DFT results

wurtzite GaSb (P63mc), +3.38% shear strain between [1-100] and [11-20] / PBEsol+D3 / lowest Γ-point phonon frequency excluding acoustic modes (imaginary reported as negative): 33.38 1/cm